Computed values

Task: estimate the r²SCAN result for interstitial O near the interface of HfO2/SiO2 on Si(110) (0.4 Å into the Si from interface 1, the upper (110) face of Si against SiO2, bonded to 2 Si at charge 0, bonded to 2 Si at charge -2) (remark: one site in one model; shallow levels aren't counted).
Answer: thermodynamically stable charge state across the entire band gap of Si 0.00 e

Task: estimate the r²SCAN result for Zn substituting for Hf near the a-HfO$_2$/a-In$_3$GaZn$_2$O$_8$ interface (distance to interface 1 = 2.0 Å, in a-HfO$_2$, O coordination number 8) (remark: one site in one model; shallow levels aren't counted; includes a wider rearrangement of the stack).
Answer: preferred charge state for a Fermi level at the valence band top of amorphous In$_3$GaZn$_2$O$_8$ 2 e and stable charge state with the Fermi level at the conduction band minimum of a-In$_3$GaZn$_2$O$_8$ -2 e

Q: What does RPBE//rev-vdW-DF2 give for Si$_2$Cl$_6$* → 2 SiCl$_3$* at the Si-terminated Mo$_3$Si(110) surface covered beforehand by 3.0 CO per square nanometre (surface cell area 1.35 nm²) (remark: any barrier to entering the layer is left out; DFT didn't follow the whole path)?
A: The saddle-point energy with respect to the gaseous reactant is 1.92 eV.

Task: estimate the r²SCAN+rVV10 on r²SCAN geometries result for an added Ta atom in a-Si$_3$N$_4$ (average of the lowest-energy sites of the cells) (remark: not checked against measurements; a learned potential made the glass; the guest binds to a flaw of the glass in some cells; inside a band).
Answer: (4+/3+) CTL above the VBM -0.19 eV

Q: What does r²SCAN give for a Ga atom (bonded to 4 O; 2.56 Å from the defect) at interstitial H (charge +1; as a hydroxyl; nearest metals Ga at 2.3 Å, Ga at 2.5 Å, In at 2.5 Å, Ga at 2.6 Å and Ga at 3.0 Å) in amorphous InGaO_x (In/Ga = 1/5) (remark: not checked against measurements; a learned potential made the glass; without the cell's charged background, about 0.2 eV higher per unit of positive charge; with the core hole its sign may differ)?
A: The Ga 1s binding energy shift in the initial-state approximation, relative to the Ga mean in the pristine film is -0.41 eV and the Ga 1s binding energy shift in the initial-state approximation, relative to the same atom without the defect is 0.31 eV.

Q: What does TASK give for V_Ga near the HfO$_2$/GaN(0001) interface (d = 3.5 Å from interface 1 into GaN, (0001) Ga-face of GaN abutting HfO$_2$, NN: 4 N) (remark: one site in one model; the defect moves or rebonds away from this site; includes a wider rearrangement of the stack; a broken-symmetry spin state; the same calculation in HSE06 missed its lab check)?
A: The defect effective U parameter centered on charge state +1 is -0.54 eV.

Task: estimate the TASK on r²SCAN geometries result for AlN (P63mc) with Te on 1.39% of the N sites (6.7×10²⁰ cm⁻³) (periodic array of neutral dopants, at the undoped r2SCAN lattice, site symmetry m, no spin-orbit coupling) (remark: not checked against measurements).
Answer: Te-projected weight of the conduction-band edge 0.4 % and difference in conduction band edge energy between spin channels (minority minus majority) -0.169 eV

Q: What does ωB97M-V without VV10//ωB97X-D3(BJ) give for gaseous BCl2(iPr-amd) (name: dichloro(N,N'-diisopropylacetamidinato)borane) (remark: not checked against measurements)?
A: The static electronic polarizability (α$_{xx}$ + α$_{yy}$ + α$_{zz}$)/3 is 22.9 Å³.

Task: estimate the r²SCAN on HSE06 geometries result for a defect pair of Si on the Hf site and F on the O site in ordered Hf$_{0.5}$Zr$_{0.5}$O$_2$ (space group Pc, monoclinic) (polar orthorhombic phase, Hf and Zr in alternate (001) planes, charge 0, spin 1/2, on the O site with 2 Hf and 1 Zr at a mean 2.11 Å, about C1 symmetry, nucleus: Zr with 7 O at 2.10 to 2.29 Å, 3.3 Å from the atom with the most spin) (remark: this charge is never the stable one).
Answer: C$_Q$(⁹¹Zr) 18.6 MHz and net spin within the atom's Voronoi cell 0.009 electrons

Task: estimate the r²SCAN+rVV10 result for WF$_6$ adsorbed on fluorinated α-Al$_2$O$_3$(1-102) with 8.2 terminal F and 8.2 bridging F per nm² (molecular adsorbate, areal density 0.82 nm⁻²) (remark: the surface is metastable, as it has a lower form; a bond of the surface opens).
Answer: E$_{def}$(surface) 0.76 eV, molecular deformation energy on adsorption 0.42 eV, interaction energy between the distorted adsorbate and distorted surface -2.17 eV and ΔE$_c$,nl on adsorption (nonlocal dispersion term) -0.26 eV

Q: What does rev-vdW-DF2 give for the reaction SiCl4* → SiCl3* + Cl* on Co/Si-terminated CoSi(100) precovered with 1.9 (EtCp) per nm² (1.56 nm² cell) (remark: this method missed its lab check on clean surfaces' barriers; DFT didn't follow the whole path; the clean surface's cell may differ in width)?
A: The transition-state destabilization relative to the clean surface, both energies referenced to the gas (positive = less stable) is -0.01 eV.

Q: What does r²SCAN+rVV10 give for a surface Pt atom (bonded to 9 Pt, and to Mo of the adsorbate; 0.1 Å above the adsorbate-free surface's top heavy atom) beside intact adsorbed MoO2Cl2 on bare Pt(111) surface (θ = 0.94 nm⁻²) (remark: partly dissociated, with a bond stretched by over 18%)?
A: The smallest bonded Pt–Pt distance is 2.72 Å, the largest bond length d(Pt–Pt) is 2.93 Å and the Pt–Mo bond length to the adsorbate is 2.48 Å.

Q: What does RPBE//rev-vdW-DF2 give for the surface reaction N(CH$_3$)$_3$* → CH$_3$N(CH$_2$)CH$_3$* + H* over θ-CuAl$_2$(101) (Al/Cu termination)?
A: The E$_a$ from the adsorbed reactant is 1.73 eV and the saddle-point energy with respect to the gaseous reactant is 1.50 eV.

Q: What does RPBE give for Si$_2$H$_6$ on the Ti-ended clean TiN(111) slab (molecular adsorbate, areal density 1.08 nm⁻²) (remark: the same calculation in r2SCAN+rVV10 missed its lab check; the slab's magnetism is unchecked; at best metastable, as a reacted form is lower in r2SCAN+rVV10)?
A: The ΔE$_{ads}$ (negative means binding) is -1.09 eV.

Q: What does r²SCAN with a full core hole give for an O atom (neighbours Ga at 1.85 Å (which has 4 O), Ga at 1.88 Å (4 O), Zn at 1.96 Å (4 O); 3.54 Å from the defect) at an O vacancy (charge 0; the missing O was bonded to 1 Ga and 3 Zn; nearest metals Zn at 1.2 Å, Ga at 1.4 Å, Zn at 3.0 Å, Zn at 3.2 Å and Ga at 3.2 Å) in a-InGaZnO (In:Ga:Zn = 1:3:2) (broadened by 1 eV, energy scale aligned to the experimental peak of ZnO) (remark: not checked against measurements; a learned potential made the glass; includes a lasting rearrangement of the glass)?
A: The σ$_{peak}$ (O K-edge absorption, 1st of 2 peaks) is 1.31 Mb and the X-ray absorption cross-section σ at the 2nd of 2 O K-edge peaks is 0.43 Mb.

Q: What does PBE0-D3(BJ) on r²SCAN+rVV10 geometries give for the reaction Si-O + HBr → Si-Br + H-O of one molecule with one Si-O bond in amorphous SiO$_2$ with one OH group per six Si atoms (Si$_{36}$O$_{75}$H$_6$ model) (lowest among the bonds of this kind examined) (remark: the same calculation in r2SCAN+rVV10 missed its lab check on reaction energies; the glass is a bond-switching model)?
A: The Δ$_r$E relative to the infinitely separated molecule and glass, negative if exoergic is -0.15 eV.